First-principles data

## SnNbTiC in P6̄m2, hexagonal
DFT (r2SCAN) results
formation energy per atom: -0.68 eV atom⁻¹

## AlHg₂CuS₄ in I4̄2m, tetragonal
TM results
cell volume per atom: 21.7 Å³/atom

## GaTiSc₂C in P4/mmm, tetragonal
DFT (r2SCAN) results
cell volume per atom: 16.5 Å³/atom

## CdBr₃ in C2, monoclinic
PBEsol+SOC results
theoretical minimum direct band gap: 2.257 eV

## Al₂GaN₃ in Imm2, orthorhombic, at the lattice parameters of ScAl₂N₃
DFT (r2SCAN) results
average nearest-neighbor distance ⟨dNN⟩: 1.950 Å
mean distance between the gallium site and the 4 closest atoms: 2.006 Å

## CuLu₃O₆ in P1̄, triclinic, uniaxial strain ε = +1% along [100]
DFT (r2SCAN) results
remark: without LO-TO splitting
maximum zone-center phonon frequency (no LO-TO splitting): 647 1/cm

## ScAl2Si in Cmcm
AM05 results
cell volume per atom: 16.7 Å³/atom

## PdGeS₄ in P2/m, monoclinic, external pressure of 2 GPa
optPBE-vdW results
remark: without LO-TO splitting
maximum zone-center phonon frequency (no LO-TO splitting): 346 1/cm